| crystal | space group | system | method | remark | result |
|---|---|---|---|---|---|
| the second intermediate in the aqueous cleavage of the Si-O bond of Si(CH(CH3)2)(OH)2-OSiH3 (a cluster model of a low-k film or a silane's monolayer) by HF | - | 3 further explicit waters, etchant at 1 mol/L, associative path; at this point: adduct | B3LYP-D4/C-PCM | - | Si–O distance to the leaving group 2.011 Å; new Si–F bond length 1.701 Å; angle θ between the newly formed bond and the bond to the leaving group (LG) 172 ° |
| Ti-doped polar orthorhombic ZrO2 (Pca2₁) with Ti on 12.5% of cation sites | - | (111) film at -2% biaxial strain, one quasi-random Zr28Ti4O64 cell | r2SCAN+rVV10 | - | theoretical density 6.023 g/cm^3; effective polar vibrational mode frequency 305 cm-1 |
| monoclinic HfO2 | P21/c | interstitial H, in its lowest form at each charge | r2SCAN meta-GGA | not checked against measurements | lowest eigenvalue of the elastic dipole tensor in charge state +1, with the Fermi level at the VBM (positive for lattice expansion) -2.2 eV; middle eigenvalue of the elastic dipole tensor, charge state +1, E_F at the valence band maximum (positive for lattice expansion) 0.4 eV; highest principal component of the elastic dipole tensor, P_max (charge state +1, Fermi level at the valence band maximum, positive for expansion of the host) 5.3 eV |
| Si(110), with one H on each top Si atom | - | etch step (*Si)(*SiH)SiCl2 + HCl(g) → (*Si)SiCl3 + *SiH2 (HCl breaking the Si-Si chain bond; once the site has reacted with 1 HCl), 1.25 nm² cell | HSE06-D3(BJ)//r2SCAN+rVV10 | r2SCAN+rVV10 missed its lab check on barriers | forward barrier from the adsorbed state 1.75 eV; TS energy relative to isolated reactants 1.53 eV; energy barrier for the reverse reaction 1.09 eV |
| bulk InAs (F-43m) in which S substitutes for 6.25% of the As (N_S = 1.1×10²¹ cm⁻³) | - | periodic array of neutral dopants, at the undoped r2SCAN+rVV10 lattice, no spin-orbit coupling | r2SCAN meta-GGA | not checked against measurements | valence-band shift ΔE_v relative to the undoped crystal, aligned at the host cores -0.133 eV; VBM spectral weight 95 %; S contribution to the valence band maximum 2.3 %; change in CBM energy due to doping, with the host atom cores as reference -0.180 eV; spectral weight retained by the conduction band edge 98 %; sulfur character of the conduction band edge 2.5 % |
| single Zn adatom on uncoated GaN(10-10) | - | - | transition-state theory on PBEsol with r2SCAN+rVV10's prefactor | the same calculation in r2SCAN+rVV10 missed its lab check on barriers | surface-diffusion hop rate per path, second-lowest-barrier direction, 25 °C 0.059 s⁻¹; surface-diffusion hop rate per path, second-lowest-barrier direction, 100 °C 55 s⁻¹; surface-diffusion hop rate per path, second-lowest-barrier direction, 250 °C 130000 s⁻¹; surface-diffusion hop rate per path, second-lowest-barrier direction, 400 °C 9.9e+06 s⁻¹ |
| Nd-doped, O-deficient tetragonal Hf0.5Zr0.5O2 (P42/nmc) with Nd on 18.8% of cation sites and compensating vacancies on 4.69% of O sites | - | stress-free, one quasi-random Hf13Zr13Nd6O61 cell | r2SCAN+rVV10 | the tetragonal cell is distorted, and is tetragonal only on average; nearer to cubic than to tetragonal | theoretical density 8.008 g/cm^3 |
| sinoite (Si2ON2) | - | molybdenum in an interstitial position (Mo_i) | DD-RSH-CAM | - | shortest Mo–O bond length, q = +3 2.08 Å; shortest Mo–O bond length, q = +2 2.21 Å; shortest Mo–O bond length, q = +1 2.34 Å; shortest Mo–N bond length, q = -1 2.23 Å; shortest Mo–N bond length, q = -3 2.23 Å; shortest Mo–N bond length, q = -4 2.32 Å |
| Sc_Al + O_N complex at the (10-10)-plane 180° domain wall in wurtzite AlN | - | the zigzag inversion boundary IDB*, charge +1, defect at (0.333, 0.667, 0) and (-0.333, 0.333, 0) of the non-polar parent's cell, one defect per 185 Å² of wall, wall moving held flat | PBEsol on r2SCAN+rVV10 geometries | not checked against measurements | energy barrier for moving the defect-free domain wall over the same wall area 5.594 eV |
| amorphous In-Zn oxide (In:Zn = 1:3) | - | O atom (bonded to 1 In and 3 Zn; to 1 In and 4 Zn without the defect; 2.48 Å from the defect) at an O vacancy holding one H (charge +1; as H on metal; the missing O was bonded to 2 In and 2 Zn; nearest metals Zn at 1.8 Å, In at 2.2 Å, In at 2.4 Å, Zn at 2.6 Å and Zn at 3.0 Å) | HSE06 on r2SCAN geometries | such values missed their lab check; a learned potential made the glass; the sign means little, as η is near 1 | C_Q (e²qQ/h) of ¹⁷O -1.30 MHz |
| dissociation of adsorbed ZnBr into adsorbed Zn and Br on Mo(110) | - | - | rev-vdW-DF2 | - | d_TS(Zn-Br), breaking bond 2.83 Å; magnitude of the imaginary vibrational wavenumber at the saddle point, slab kept rigid 51 cm-1; q_Bader(ads) at the TS -0.45 e; ΔZPE‡ (forward) -0.01 eV |
| gas-phase reaction MgCl(OtBu) → MgCl + OtBu | - | - | ωB97M-V//PBE0-D3(BJ) | not checked against measurements | BDE at 298 K 401.1 kJ/mol; reaction Gibbs energy, Δ_rG, at T = 298 K and p = 1 bar 353 kJ/mol; reaction Gibbs energy, Δ_rG, at T = 500 K and p = 1 bar 319 kJ/mol; reaction Gibbs energy, Δ_rG, at T = 700 K and p = 1 bar 284 kJ/mol |
| 2H-WS2 | - | rhodium substituting for tungsten (Rh_W) | r2SCAN+rVV10 with HSE06 band edges | - | ZPL position for hole capture by a center of charge -1 0.79 eV; reorganisation energy λ for hole capture by a centre of charge -1 0.11 eV; mean phonon energy ħω for hole capture at q = -1 21 meV; HR factor S, lower limit (h⁺ capture, charge state -1) 5.4; classical barrier ΔE_b for non-radiative hole capture in the -1 charge state 1.01 eV; emission linewidth at 300 K for hole capture by the -1 charge state 0.19 eV |
| reaction SbH(g) + e⁻ → Sb⁺(g) + H⁻(g) + e⁻ | - | - | PBE0-D3(BJ)//ωB97X-D3(BJ) | not checked against measurements; an atom's spin-orbit lowering may be too small | thermodynamic threshold (T = 0 K) 10.61 eV |
| the gas-phase dissociative electron attachment e⁻ + Ni(CO)2(OH2) → Ni(CO)(OH2)⁻ + CO | - | - | B2GP-PLYP-D3(BJ)//ωB97X-D3(BJ) | not checked against measurements | thermodynamic threshold (T = 0 K) 1.09 eV |
| pair of neutral Cs and Hg atoms in vacuum | - | lowest electronic state found, relative to the separate atoms | scalar-relativistic ωB97M-V | not checked against measurements | energy relative to the separated atoms at R = 0.4 Å 9220.0 eV; energy relative to the separated atoms at R = 0.45 Å 6469.3 eV; energy relative to the separated atoms at R = 0.5 Å 4697.7 eV; energy relative to the separated atoms at R = 0.6 Å 2632.6 eV; energy relative to the separated atoms at R = 0.7 Å 1530.6 eV; energy relative to the separated atoms at R = 0.8 Å 935.0 eV |
| H diffusion toward the bulk at the tetragonal WSi2(112) surface with Si termination | - | 1.2 H atoms/nm², from its most stable site up to 2.15 Å deep to that 2.15 to 4.3 Å deep | BEEF-vdW on rescaled rev-vdW-DF2 geometries | not checked against measurements | E_a (overall, without ZPE) 0.38 eV |
| gas-phase ion-pair dissociation e⁻ + AsOBr → AsO⁺ + Br⁻ + e⁻ | - | - | B2GP-PLYP-D3(BJ)//ωB97X-D3(BJ) | not checked against measurements | thermodynamic threshold (T = 0 K) 7.84 eV |
| RhCp(CO)2 + O2 thermal ALD of Rh on an Rh(111) substrate | - | doses: 10 Pa for 2 s then 100 Pa for 10 s, with 5 s purges | a mean-field microkinetic model on rev-vdW-DF2 (worse than guessing on published processes) | this model missed its lab check; the model has no sink for the precursor's carbon, so any that stays limits growth; self-limited growth | net per-cycle Rh growth at 200 °C 11 atoms/nm²; net per-cycle Rh growth at 300 °C 8.2 atoms/nm²; net per-cycle Rh growth at 400 °C 4.6 atoms/nm² |
| Al/Nb-terminated A15 Nb3Al(100) with a flat, clean surface | - | primitive surface cell | LAK + Boltzmann transport | the same calculation in r2SCAN missed its lab check on pure metals | complement of the specularity parameter, 1 - p (0 for specular scattering) 0.420; excess resistivity × film thickness per surface, thick-film limit, mean over current directions 4.70 μΩ cm nm; thick-film resistivity increase times thickness per surface for current along the lower-resistivity of two perpendicular in-plane axes 4.68 μΩ cm nm; added resistivity times thickness per surface of a thick film, current along the more resistive of two perpendicular surface axes 4.72 μΩ cm nm; unrelaxed 1 − p, with p the Fuchs specularity parameter (0 for specular reflection) 0.435; thickness-normalized surface resistivity contribution, Δρ·t per surface, thick film, hypothetical perfectly diffuse surface 11.17 μΩ cm nm |
| a-In-Ga-O (cation ratio In:Ga = 3:1) | - | O atom (neighbours In at 2.11 Å (which has 5 O), In at 2.16 Å (5 O), In at 2.25 Å (5 O), In at 2.37 Å (5 O); 2.83 Å from the defect) at an O vacancy holding one H (charge +1; as H on metal; the missing O was bonded to 4 In; nearest metals In at 2.1 Å, In at 2.2 Å, In at 2.3 Å, In at 3.0 Å and Ga at 3.3 Å) | LAK ΔSCF on r2SCAN geometries | not checked against measurements; a learned potential made the glass; without the cell's charged background, about 0.2 eV higher per unit of positive charge | ΔE_B(O 1s) with respect to the pristine-film O average 0.03 eV |
| reaction TiCl4* + SiI3* → TiCl3* + SiClI3* on Si-terminated C49-TiSi2(021) (axes a < c < b) | - | - | RPBE//rev-vdW-DF2 | the surface itself rearranges; an adsorbate has partly split; close to its periodic image, so may depend on the cell's size; DFT didn't follow the whole path | barrier height from the separately adsorbed reactants 0.72 eV |
| gaseous MoO2Cl(NEtMe)⁺ | - | doublet, cation of: chloro(ethylmethylamido)dioxomolybdenum | ωB97X-D3(BJ) | the ion is at best metastable | ZPE 3.202 eV |
| gaseous NbI2 | - | name: niobium diiodide | r2SCAN-D4//ωB97X-D3(BJ) | not checked against measurements; probably a little low, as the bonds to iodine come out too short | EA_v 1.76 eV; first VDE of the corresponding monoanion 2.04 eV |